{"formula": "SbGaS2Se", "sg": "Cmc21", "xc": "HSE06+D3(BJ)", "calculated band gap [eV]": 2.2}
{"formula": "Fe4ScSrGe4", "sg": "C2/m, No. 12", "xc": "PBEsol", "formation energy [eV/atom]": -0.4}
{"formula": "Sr3Ru2O7", "sg": "I4/mmm", "case": "+2% biaxial strain in the (110) plane, other dimensions held", "xc": "HISS", "calculated band gap [eV]": 0.0}
{"formula": "InSe (indium(II) selenide)", "case": "2D form, uniaxial strain of +1.6% parallel to the shortest primitive vector, no Poisson relaxation", "xc": "r²SCAN", "ionization potential [eV]": 6.2}
{"formula": "Pd3PuC", "sg": "Pm-3m, No. 221", "xc": "HSE06", "magnetic moment [μB/atom]": 1.0}
{"formula": "Al5N3PSb", "sg": "R3m, No. 160", "xc": "r²SCAN", "formation energy [eV/atom]": -0.8}
{"formula": "ZrIn2Cl6", "sg": "P-31m, No. 162", "case": "at p = 3 GPa", "xc": "HSE06", "calculated band gap [eV]": 2.3}
{"formula": "3C-carborundum", "case": "ε_biax = +2% in the (111) plane, all other strains zero", "lab value": "unstrained SiC (3C, F-43m): hole mass 0.45 m_e", "xc": "GLLB-SC", "hole mass (harmonic mean over directions) [m_e]": 0.473}
{"formula": "Lu6In2O", "sg": "Fm-3m", "case": "+1% biaxial strain in the (001) plane", "xc": "PET-MAD-S 1.6 (machine-learned potential)", "volume [Å³/atom]": 23}
{"formula": "Ir6NbHf2Sc3", "sg": "Cmmm, No. 65", "xc": "HSE06", "calculated band gap [eV]": 0.0}
{"formula": "Sr2Ni3O5", "sg": "Immm", "xc": "r²SCAN", "magnetic moment [μB/atom]": 0.4}
{"formula": "Al4B3P3As4", "sg": "R3m, No. 160", "xc": "MACE-MPA-0 (machine-learned potential)", "elastic constant C44 [GPa]": 32.66, "Poisson's ratio (Hill average)": 0.333, "Vickers hardness (empirical estimate) [GPa]": 4.527, "longitudinal speed of sound in a polycrystal [km/s]": 5.913, "transverse speed of sound in a polycrystal [km/s]": 2.956, "elastic Debye temperature [K]": 373.8}
{"formula": "PtNi4", "sg": "I4/mmm", "xc": "SevenNet-l3i5 (machine-learned potential)", "formation energy [eV/atom]": 0.0}
{"formula": "CdF2", "sg": "Pnma", "case": "+3% biaxial strain in the (010) plane", "lab value": "unstrained CdF2 (Fm-3m): band gap 8.0 eV (approximate value)", "xc": "GLLB-SC", "calculated band gap [eV]": 5.9}
{"formula": "ZnSiO3 (zinc metasilicate)", "sg": "R32, No. 155", "case": "under biaxial strain of -1.5% in the (0001) plane", "xc": "GW (G0W0 from PBE)", "calculated smallest direct gap [eV]": 6.197}
{"formula": "B4NP2Sb", "sg": "P3m1, No. 156", "xc": "r2SCAN+rVV10", "density of states within about 0.2 eV of the Fermi level [states/eV per atom]": 0.109}
{"formula": "RbSbV2O6", "sg": "I-42m, No. 121", "case": "at p = 3 GPa", "xc": "PBEsol", "remark": "doubtful", "volume [Å³/atom]": 11}
{"formula": "WMgCd2O6", "sg": "P21/c, No. 14", "xc": "WC", "hole mass (harmonic mean over directions) [m_e]": 3.597}
{"formula": "SnAu4GeSb2", "sg": "Imma, No. 74", "case": "ordered, space group Imma, 46% unlike pairs", "xc": "r²SCAN", "density [g/cm³]": 11.46, "mean distance to the nearest neighbour [Å]": 2.758, "lattice constant a [Å]": 7.865, "lattice constant b [Å]": 8.041, "lattice constant c [Å]": 11.21}
{"formula": "Pd3IrGe4", "sg": "Pm, No. 6", "xc": "r²SCAN", "lattice constant a [Å]": 5.717, "lattice constant b [Å]": 3.568, "lattice constant c [Å]": 6.264, "density [g/cm³]": 10.42, "mean distance to the nearest neighbour [Å]": 2.475, "β of the conventional cell [°]": 90.21}
{"formula": "RhFe4Nb", "sg": "F-43m, No. 216", "case": "tetrahedral magnetic structure", "xc": "PBEsol", "magnetic moment [μB/atom]": 0.0}
{"formula": "In3GaNAs3", "sg": "R3m", "case": "at 8 GPa", "xc": "PET-MAD-S 1.6 (machine-learned potential)", "volume [Å³/atom]": 22}
{"formula": "C5H3ClN2O2", "sg": "P1, No. 1", "case": "at p = 2 GPa", "xc": "HSE06+D3(BJ)", "calculated band gap [eV]": 3.5}
{"formula": "In2Sr3O5Se", "sg": "P4/mmm, No. 123", "xc": "r²SCAN", "lowest optical phonon at the zone centre (negative if imaginary) [cm⁻¹]": -76.37}
{"formula": "Al6Ni4RuIr", "sg": "I4mm, No. 107", "xc": "PET-OMat-S (machine-learned potential)", "remark": "without LO-TO splitting", "highest zone-center phonon [cm-1]": 378}
{"formula": "MnPt5", "sg": "P4/mmm, No. 123", "xc": "PET-OMat-S (machine-learned potential)", "remark": "not the ground state", "lowest optical phonon at the zone centre (negative if imaginary) [cm⁻¹]": 49.18}
{"formula": "Ge4SSeTe2", "sg": "P-4m2, No. 115", "xc": "r²SCAN", "remark": "doubtful: it includes the strain energy of another functional's geometry", "formation energy [eV/atom]": 0.1}
{"formula": "Ge3Si2C", "sg": "P3m1", "xc": "HSE06", "remark": "doubtful: it includes the strain energy of another functional's geometry", "formation energy [eV/atom]": 0.4}
{"formula": "Pt2W2TiTa3", "sg": "I4mm, No. 107", "xc": "MACE-MPA-0 (machine-learned potential)", "volume [Å³/atom]": 17}
{"formula": "Al5PSb4", "sg": "R3m, No. 160", "xc": "PBEsol", "volume [Å³/atom]": 27}
{"formula": "MgHgZnSe3", "sg": "P63mc", "case": "at 6 GPa", "xc": "PET-OMat-S+D3(BJ) (machine-learned potential)", "volume [Å³/atom]": 24}
{"formula": "LuYH2O2S2", "sg": "Pm, No. 6", "case": "ε_biax = +2.4% in the (001) plane, all other strains zero", "xc": "r²SCAN", "mean distance to the nearest neighbour [Å]": 1.757, "shortest distance from O to its first shell of neighbours [Å]": 0.973, "longest distance from O to its first shell of neighbours [Å]": 0.973}